Formula & Space group & Case & Method & γ_surf [J m-2] \\
\hline
NiAg2Zn5 & I4/mmm & (100) surface plane, 4.0 Å film & DFT-PBEsol & 1.19 \\
IrCoGe4 & P4/mmm & (101) surface plane, 13.3 Å film & MACE-MPA-0 (machine-learned potential) & 0.90 \\